Computed values

## bare Cu(100), ordered monolayer of the alkyne C8H6 (R-C≡CH → RCC* + ½ H2, R = phenyl), 4.51 molecules per nm², 2 per cell
optB88-vdW on rev-vdW-DF2 geometries results
remark: not checked against measurements; noisy by about 0.05 eV
bare-surface work function Φ_0: 4.83 eV

## hafnon (hafnium orthosilicate), phosphorus-boron pair (P(Si)–B(Si)), charge +1, spin 1/2, about Cs symmetry, nucleus: O with 1 B at 1.62 Å and 2 Hf at 2.32 to 2.36 Å, with the most spin
DD-PBE0 on HSE06 geometries results
¹⁷O Fermi contact term: -56.1 MHz
A_dip(¹⁷O) (A∥ = A_iso + 2A_dip): -130 MHz
e²qQ/h for ¹⁷O: -13.8 MHz
∫(ρ↑ − ρ↓) dV over the atom's Voronoi cell: 0.877 electrons

## free-standing (001) slab of tetragonal (P42/nmc) HfO₂ with 2 cation layers, indexed in a 3.6 × 3.6 × 5.2 Å basis, double-sided H₂O adsorption, 2 per side per 25 Å² cell
HSE06 on r2SCAN+rVV10 geometries results
remark: not checked against measurements; it may have no barrier to the lower form; sensitive to the arrangement of H; only metastable; the k-mesh can miss a band edge
E_vac − E_VBM at the surface with the higher E_vac: 6.34 eV
IP (surface with the lower vacuum level): 5.83 eV
E_EA on the high-vacuum-level side of the film: 1.17 eV
depth of the conduction band minimum below the lower of the two surface vacuum levels: 0.65 eV

## amorphous In-Ga-Zn oxide (In:Ga:Zn = 3:2:1), Ga atom (neighbours O at 1.85, 1.87, 1.99 and 2.26 Å; H at 1.57 Å; nearest metal Ga at 3.12 Å; 1.57 Å from the defect) at an O vacancy holding one H (charge -1; as H on metal; the missing O was bonded to 1 In, 2 Ga and 1 Zn; nearest metals Ga at 1.8 Å, Ga at 2.2 Å, In at 2.5 Å, Ga at 3.0 Å and Zn at 3.2 Å)
r2SCAN meta-GGA results
remark: not checked against measurements; a learned potential made the glass; it may ionize in a larger cell; metals trap two of the electrons, and in HSE06 such forms are almost never as stable as charge +1; includes a lasting rearrangement of the glass; without the cell's charged background, about 0.2 eV higher per unit of positive charge; with the core hole its sign may differ
initial-state gallium 1s core-electron binding energy minus its mean value in the film without defects: 0.17 eV
ΔE_B(Ga 1s, initial state) with respect to the same site in the defect-free cell: 0.10 eV

## beta-silicon nitride, carbon-boron pair (C(Si)–B(Si)), N↑ − N↓ equivalent to 1 μB at q = -2 and 0 μB at q = -3
HSE06 hybrid DFT results
remark: the pair isn't bound at some charges; one vibration describes it poorly; such values missed their lab check
Huang-Rhys parameter for charge state -2, from the relaxed geometry of charge state -3: 32
effective phonon energy at charge -2, -2/-3 configuration coordinate: 81 meV
Huang-Rhys parameter for charge state -3, from the relaxed geometry of charge state -2: 20
effective phonon energy at charge -3, -2/-3 configuration coordinate: 89 meV
free-to-bound emission linewidth at 0 K (hole capture in charge state -3): 0.66 eV

## anatase TiO2 (space group I41/amd), Ni on Ti's site, charge +1, spin 1/2, about Cs symmetry, nucleus: Ti with 6 O at 1.93 to 1.98 Å, 5.55 Å from the atom with the most spin
HSE06 hybrid DFT results
remark: not checked against measurements; a lower, rearranged state exists
e²qQ/h of ⁴⁷Ti: 8.43 MHz
quadrupole asymmetry parameter: 0.02

## monoclinic ZrO2 (space group P21/c), vanadium (V, which isn't a vacancy) on Zr's site, charge 0, spin 1/2, about C1 symmetry, nucleus: V with 6 O at 1.76 to 2.35 Å, part of the defect and with the most spin
r2SCAN on HSE06 geometries results
∫(ρ↑ − ρ↓) dV over the atom's Voronoi cell: 1.000 electrons

## rhombohedral YOF (space group R-3m), Br on F's site, in the growth that favours it most, with chemical potentials relative to the elements of -3.09 eV for Br and -6.04 eV for F
r2SCAN with HSE06 band edges results
remark: not checked against measurements
energy of formation for net charge +2 with the electron chemical potential at the VBM: 1.12 eV
energy of formation for net charge 0 with the electron chemical potential at the VBM: 3.21 eV
formation energy for E_F in the middle of the band gap: 3.21 eV

## HfH(cyclo[CCHCHCHCH])CpCl adsorbed on Hf/N-terminated HfN(100)
optB88-vdW//rev-vdW-DF2 results
remark: the same calculation in rev-vdW-DF2 missed its lab check
formation energy relative to Hf(s), CH₄(g), HCl(g) and H₂(g): 4.63 eV

## rutile SnO2 (space group P42/mnm), vacancy of Sn, net spin 1 μB at charge -3 and 0 μB at charge -4
HSE06 hybrid DFT results
remark: an unsure charge correction; such energies were too low in their lab check
Franck-Condon photoionization energy for electron release from charge -4: 1.36 eV
E_em for hole capture at q = -4 (vertical, if radiative): 1.50 eV

## the reaction Zr(cyclo[C(CH2)CHCHCHCH])(CH3O)(MeCp)(CH3)* → Zr(CH3O)(MeCp)(CH3)* + cyclo[C(CH2)CHCHCHCH]* on Al-terminated D023-ZrAl3(110)
RPBE//rev-vdW-DF2 results
remark: the saddle is mainly another motion than the bond's breaking
E_TS − E_IS, with the adsorbed reactant as initial state: 1.62 eV

## a-In–Ga–Zn–O with cation ratio In:Ga:Zn = 1:3:6, O atom (neighbours Ga at 1.84 Å (which has 4 O), Zn at 1.93 Å (4 O), In at 2.21 Å (6 O); 3.0 Å from the defect) at an O vacancy (charge +2; the missing O was bonded to 1 Ga and 3 Zn; nearest metals Zn at 2.0 Å, Zn at 2.0 Å, Ga at 2.2 Å, Zn at 2.8 Å and Ga at 3.0 Å), broadening = 1 eV, energy calibrated to expt. ZnO peak
LAK with a full core hole on r2SCAN geometries results
remark: such values missed their lab check; a learned potential made the glass; includes a lasting rearrangement of the glass
X-ray absorption onset E_onset at the O K edge (0.25 Mb criterion): 531.61 eV
spectral centroid E_c of the oxygen K-edge absorption in the range 528 to 548 eV: 538.55 eV
O K-edge NEXAFS peak position (1st of 3): 533.2 eV
E_peak (O K-edge XAS, 2nd of 3 peaks): 537.2 eV
energy of the 3rd of 3 absorption maxima at the oxygen K edge: 544.7 eV